Computed values

When one He atom in amorphous Ta₃N₅ network (at one cell's bottleneck, in a ring of 4 Ta and 4 N atoms, centred 1.66 Å from the nearest atom of the undisturbed glass, closest contact He to N 1.94 Å, at the transition state) is calculated with r²SCAN+rVV10 (remark: a learned potential made the glass), the Bader charge of He is -0.06 e, the largest displacement of an atom of the glass is 0.30 Å and the strain energy of the glass is 0.39 eV.